Simulation summary

Crystal	Space group	Case	Functional	Remark	Result
rhombohedral gallium aluminum oxide GaAl₇O₁₂	R-3, No. 148	Si_Al, site 6c at 0 0 0.35, in the growth that favours it most	r²SCAN with HSE06 band edges	further charges may be stable	formation energy with Fermi level in mid gap 0.82 eV
trigonal Te(10-10)/orthorhombic Bi₂O₂S(021) junction	-	-	r²SCAN+rVV10 with HSE06 band edges	this method missed its lab check	conduction offset (film less substrate) 0.25 eV
Bi2Te2S on phosphorene	-	-	r²SCAN+rVV10 with HSE06 band edges	-	electron barrier from the lower sheet into the upper -1.205 eV
hexagonal NbN(10-10)/cubic PbS(100)	-	-	r²SCAN+rVV10 with HSE06 band edges	this method failed a lab check: a barrier's change between two metals on one substrate	electron barrier 0.28 eV; hole barrier 0.02 eV
4H-germanium	P6₃/mmc, No. 194	n-type carriers	HSE06 + SOC	-	highest power factor over relaxation time (300 K) 25 ×10¹⁰ W/(m K² s); highest power factor over relaxation time (900 K) 130 ×10¹⁰ W/(m K² s)
trigonal LaF₃ (lanthanum(III) fluoride)	P-3c1, No. 165	n-type carriers	HSE06 + SOC	The electrons are so heavy that they may hop rather than move in bands, which the calculation assumes	Seebeck coefficient at 600 K (doping 1e+18 per cm³) -883 μV/K; Seebeck coefficient at 600 K (doping 1e+19 per cm³) -685 μV/K; Seebeck coefficient at 600 K (doping 1e+20 per cm³) -486 μV/K; Seebeck coefficient at 600 K (doping 1e+21 per cm³) -288 μV/K
monoclinic sodium calcium gold oxide Na₃Ca₂AuO₆	C2/m, No. 12	-	DFT-r2SCAN	-	quadrupole coupling size (Au) 37.5 MHz; highest NQR line (Au) 18.9 MHz
monoclinic Ni-Rh compound Ni₃Rh	C2/m, No. 12	-	r²SCAN + SOC	-	magnetic anisotropy constant 0.60 MJ/m³; magnetic anisotropy energy 0.043 meV per magnetic atom; magnetic anisotropy field 1.9 T; magnetic hardness parameter 1.07; bound on the energy product 130 kJ/m³